InAl3P4 (P-43m), Ta on Al's site, an ordered alloy, in the growth that favours it most, with chemical potentials relative to the elements of -1.29 eV for Ta and -0.74 eV for Al
functional: r2SCAN with HSE06 band edges
remark: not checked against measurements
formation energy with Fermi level at valence band top (charge +2): 0.94 eV
formation energy with Fermi level at valence band top (charge +1): 1.64 eV
formation energy with Fermi level at valence band top (charge 0): 3.01 eV
formation energy with Fermi level at valence band top (charge -1): 5.49 eV
formation energy with Fermi level at valence band top (charge -2): 8.48 eV
formation energy with Fermi level in mid gap: 2.84 eV

gaseous LaCl3(py), name: trichloro(pyridine)lanthanum
functional: G0W0@ωB97X-D3(BJ)//ωB97X-D3(BJ)
remark: not checked against measurements
binding energy of occupied level 1 (counted from the highest, with levels of like energy grouped): 10.7 eV
binding energy of occupied level 2 (counted from the highest, with levels of like energy grouped): 11.0 eV
binding energy of occupied level 3 (counted from the highest, with levels of like energy grouped): 11.1 eV
binding energy of occupied level 4 (counted from the highest, with levels of like energy grouped): 11.5 eV
binding energy of occupied level 5 (counted from the highest, with levels of like energy grouped): 11.9 eV
binding energy of occupied level 6 (counted from the highest, with levels of like energy grouped): 12.3 eV

ditantalum nitride (P3̄1m), Y dissolved, chemical potentials bounded by the elemental phases or spontaneous vacancy formation, competing compounds not considered
functional: optB86b-vdW on r2SCAN geometries
remark: the same calculation in r2SCAN missed its lab check
equilibrium activation energy of diffusion by Ta vacancies, from its most stable site (Ta-rich): 6.15 eV
equilibrium activation energy of diffusion by Ta vacancies, from its most stable site (N-rich): 4.60 eV

gas-phase TS for protolytic formation of W(OH)₂Cl₄ from W(OH)Cl₅ and H₂O with release of HCl, reaction path with 2S+1 = 1
functional: ωB97X-D3(BJ)
H-Cl distance (forming bond): 1.43 Å
H-Cl Mayer bond order (forming bond): 0.66